First-principles data

w-BAs by PET-MAD-S 1.6 (machine-learned potential) → E − E_ZB 15.67 meV/atom